An In atom (bonded to 4 O; 3.79 Å from the defect) at interstitial H (charge -1; as H on metal; nearest metals Zn at 1.6 Å, In at 2.1 Å, In at 2.6 Å, In at 3.0 Å and In at 3.4 Å) in amorphous indium gallium zinc oxide with an atomic ratio of In:Ga:Zn = 2:1:2 was studied in LAK on r²SCAN geometries (remark: such values missed their lab check, which had only other elements; a learned potential made the glass; usually not the lowest form at this charge), where its C_Q(¹¹⁵In) equals 209 MHz.